Within DFT (r2SCAN), Al on Zr's site next to Hf on Zr's site in monoclinic ZrO2 in P21/c is found to have an association energy ((Al$_{Zr}$–Hf$_{Zr}$)$^{0}$ from Al$_{Zr}^{0}$ + Hf$_{Zr}^{0}$, isolated defects minus complex) of 0.01 eV and an association energy ((Al$_{Zr}$–Hf$_{Zr}$)$^{-1}$ from Al$_{Zr}^{-1}$ + Hf$_{Zr}^{0}$, isolated defects minus complex) of 0.02 eV.

Fe$_{3}$Ga$_{4}$(001) surface in C2/m (terminated by 2 Ga, with Fe beneath) was studied in DFT (r2SCAN), where its outward displacement of the outermost Ga atoms relative to the slab centre equals -0.04 Å.